First-principles data

PdCu2Al3 [P4/mmm] (+1.6% biaxial strain in the (001) plane) was studied in MACE-MPA-0 (machine-learned potential), where its strain energy equals 2.410 meV per atom and its average in-plane stress (tensile positive) equals 1.826 GPa.

Within PET-OMAD-S (machine-learned potential), HgCdBe<sub>2</sub>Se<sub>4</sub> [I-42m] is found to have a bulk modulus K of 62 GPa.

Within SOGGA, ZnPbS<sub>2</sub> [P4/mmm] (in the unit cell of PbZnSe<sub>2</sub>) is found to have a calculated electronic band gap of 0.0 eV.

Within rev-vdW-DF2, W<sub>3</sub>NbSe<sub>8</sub> [Pmm2] is found to have a DOS near E<sub>F</sub> (about ±0.4 eV) of 0.316 states/eV per atom.

Al<sub>2</sub>Co<sub>5</sub>Ir [Amm2] was studied in DFT (PBEsol), where its V/N equals 12 Å³ per atom.

FeCSi [C2/m] was studied in MACE-MPA-0 (machine-learned potential) (remark: not the ground state; doubtful: it relaxed to a cell whose proportions differ from the given one's by over 8%; without LO-TO splitting), where its highest Γ-point phonon frequency equals 587 1/cm.

Within hybrid DFT (HSE06), CuFeS2 [I-4] (+4.5% uniaxial strain along [001]) is found to have a largest atomic spin magnetic moment of 3.620 μ_B. Experiment gives unstrained CuFeS2 (chalcopyrite, I-42d) an ordered moment of 3.8 μB (for Fe).

Cd<sub>5</sub>MgS<sub>3</sub>Te<sub>3</sub> [P3m1] (in the unit cell of MgZn<sub>5</sub>S<sub>3</sub>Te<sub>3</sub>) was studied in hybrid DFT (HSE06), where its calculated minimum direct band gap equals 1.075 eV.

Within DFT (r2SCAN), C40 CrSi<sub>2</sub> [P6<sub>2</sub>22] (uniaxially strained by -0.5% along [0001]) is found to have a lattice parameter along the a axis of 4.371 Å, a unit-cell edge length c of 6.285 Å, a crystal density of 5.182 g/cm3, an average nearest-neighbor distance ⟨d<sub>NN</sub>⟩ of 2.445 Å, a smallest first-neighbour distance of chromium of 2.447 Å and a d<sub>max</sub> from Cr to its first coordination shell of 2.527 Å. Experiment gives unstrained CrSi2 (C40, P6222) a = 4.42, c = 6.35 Å. Experiment gives unstrained CrSi2 (P6222) a density of 4.9 g/cm³.

NaAcPb2S4 [Cccm] was studied in hybrid DFT (HSE06), where its formation energy from the elements equals -1.3 eV per atom.

Within DFT (r2SCAN), PuTl3 [Pm-3m] (+3% biaxial strain in the (111) plane) is found to have a net magnetization of 0.0 μB per atom.

TiFe2In [P4/mmm] was studied in WC, where its net magnetization equals 0.8 μB per atom.